The (001) face of monoclinic K2PaF7 (C2/c, No. 15) (outermost layer a half layer of F, subsurface a half layer of F and F, from the bulk band edges) was studied in HSE06, where its valence band maximum below the vacuum level equals 10.66 eV.
The (001) surface of InNbO4 (P2/c) (ending in O over O and InNb, from the bulk band edges) was studied in HSE06, where its valence band maximum below the vacuum level equals 8.11 eV.
The (001) face of orthorhombic Nd3TaO7 (C2221, No. 20) (outermost layer Nd2O3, subsurface O, from the bulk band edges) was studied in HSE06 (remark: 4f levels left out), where its valence band maximum below the vacuum level equals 5.09 eV.
The (111) face of half-Heusler ScRhTe (outermost layer Sc, subsurface Rh, from the bulk band edges) was studied in HSE06, where its valence band maximum below the vacuum level equals 3.46 eV.
Within HSE06, the (100) face of monoclinic CsI4 (P21/c, No. 14) (outermost layer a half layer of I, subsurface a half layer of I and I, from the bulk band edges) is found to have a valence band maximum below the vacuum level of 6.47 eV.
The (11-20) face of hexagonal Sr4Zn3F14 (P-62m, No. 189) (outermost layer 2 F, subsurface 2 F and Sr4F2, from the bulk band edges) was studied in r²SCAN, where its valence band maximum below the vacuum level equals 7.59 eV.
The (001) surface of Ca2ScMoO6 (P21/c) (ending in 2 O over ScMo, from the bulk band edges) was studied in r2SCAN+U, where its valence band maximum below the vacuum level equals 4.47 eV.
Within HSE06, the (10-11) face of rhombohedral Ba3Gd4O9 (R32, No. 155) (outermost layer O, subsurface BaO, from the bulk band edges) is found to have a valence band maximum below the vacuum level of 5.21 eV.
Within r2SCAN+rVV10, the (101) face of orthorhombic Rb2Se5 (P212121, No. 19) (outermost layer Se, subsurface Se, Se and RbSe, from the bulk band edges) is found to have a valence band maximum below the vacuum level of 4.69 eV.
Within r2SCAN+rVV10, the (110) surface of C4H7InO5 (Cmcm) (ending in H over 2 H, C, CH, HO2 and C, from the bulk band edges) is found to have a valence band maximum below the vacuum level of 6.39 eV.
Within r2SCAN+U, the (100) surface of Ba2CoGe2O7 (P-421m) (ending in half a plane of CoO over O, from the bulk band edges) is found to have a valence band maximum below the vacuum level of 5.18 eV.
The (010) face of orthorhombic Ba4RuIr2O10 (Cmc21, No. 36) (outermost layer 2 O, subsurface 2 Ba and RuIrO2, from the bulk band edges) was studied in HSE06, where its valence band maximum below the vacuum level equals 3.20 eV.
Within HSE06, the (10-10) face of trigonal BaIrSbO6 (P312, No. 149) (outermost layer a half layer of BaO2, subsurface Ir, from the bulk band edges) is found to have a valence band maximum below the vacuum level of 5.48 eV.
Within HSE06, the (101) face of aragonite-type BaCO3 (outermost layer 2 O, subsurface BaC, from the bulk band edges) is found to have a valence band maximum below the vacuum level of 6.23 eV.
Within HSE06, the (010) face of orthorhombic TlCuHfS3 (Cmcm, No. 63) (outermost layer Tl, subsurface 2 S, from the bulk band edges) is found to have a valence band maximum below the vacuum level of 4.49 eV.
The (0001) face of hexagonal MoN2 (P-6m2, No. 187) (outermost layer N, subsurface Mo, from the bulk band edges) was studied in HSE06, where its valence band maximum below the vacuum level equals 6.87 eV.
Within r²SCAN, the (001) surface of La2CrO6 (C2/c) (ending in LaO over O, from the bulk band edges) is found to have a valence band maximum below the vacuum level of 5.43 eV.
Within r²SCAN, the (001) face of orthorhombic ZnGaAlO4 (Imma, No. 74) (outermost layer a half layer of Zn, subsurface Al2O4, from the bulk band edges) is found to have a valence band maximum below the vacuum level of 6.78 eV.
The (10-10) surface of NaCaAlF6 (P321) (ending in F over F, F and Na, from the bulk band edges) was studied in r²SCAN, where its valence band maximum below the vacuum level equals 9.95 eV.
Within HSE06, the (001) face of K2NiF4-type Ba2ZrS4 (outermost layer S, subsurface Ba, from the bulk band edges) is found to have a valence band maximum below the vacuum level of 4.96 eV.
Within HSE06, the (001) face of tetragonal BaPr2MnS5 (I4/mcm, No. 140) (outermost layer a half layer of S, subsurface Pr2S, from the bulk band edges) (remark: 4f levels left out) is found to have a valence band maximum below the vacuum level of 6.60 eV.
Within HSE06, the (011) face of monoclinic Mg(VO)2(PO4)2 (P21/c, No. 14) (outermost layer O, subsurface a half layer of Mg and VO, from the bulk band edges) is found to have a valence band maximum below the vacuum level of 7.90 eV.
The (010) surface of Sr2VO(PO4)2 (Cc) (ending in 2 O over Sr and P, from the bulk band edges) was studied in HSE06, where its valence band maximum below the vacuum level equals 6.79 eV.
The (101) face of tetragonal PrZnSbO (P4/nmm, No. 129) (outermost layer Pr, subsurface ZnO, from the bulk band edges) was studied in HSE06 (remark: 4f levels left out), where its valence band maximum below the vacuum level equals 2.98 eV.
The (001) face of monoclinic Ba2GeTe2Se2 (P21/m, No. 11) (outermost layer Ba, subsurface Te, from the bulk band edges) was studied in r2SCAN+rVV10, where its valence band maximum below the vacuum level equals 3.79 eV.
Within HSE06, the (001) face of monoclinic V2O3(OH)2 (C2/m, No. 12) (outermost layer H, subsurface O, from the bulk band edges) is found to have a valence band maximum below the vacuum level of 5.69 eV.
The (110) surface of K2S3 (Cmc21) (ending in K over S and S, from the bulk band edges) was studied in r2SCAN+rVV10, where its valence band maximum below the vacuum level equals 4.02 eV.
Within r²SCAN, the (010) face of monoclinic La(SO4)Cl (P21/c, No. 14) (outermost layer La, subsurface O, from the bulk band edges) is found to have a valence band maximum below the vacuum level of 6.63 eV.
Within r²SCAN, the (110) face of tetragonal Cd2SnGeP4 (I-4, No. 82) (outermost layer CdGeP2, subsurface P, from the bulk band edges) is found to have a valence band maximum below the vacuum level of 5.44 eV.
Within r2SCAN+rVV10, the (100) surface of C14H12N4PbS2 (Pc) (ending in H over half a plane of C, N, H (out of HS) and C, from the bulk band edges) is found to have a valence band maximum below the vacuum level of 6.08 eV.
The (001) face of monoclinic BeGeAsP (Cc, No. 9) (outermost layer a half layer of AsP, subsurface BeGe, from the bulk band edges) was studied in r²SCAN, where its valence band maximum below the vacuum level equals 5.44 eV.
The (10-12) face of trigonal BaCa2Se3 (P-3m1, No. 164) (outermost layer BaCa2Se3, subsurface BaCa2Se3, from the bulk band edges) was studied in HSE06, where its valence band maximum below the vacuum level equals 4.94 eV.